When Ca5Sb3H (No. 62) is calculated with HSE06, the formation energy is -1.13 eV/atom. When Si4B2As4O17 (No. 8) is calculated with r2SCAN+rVV10, the formation energy is -2.27 eV/atom.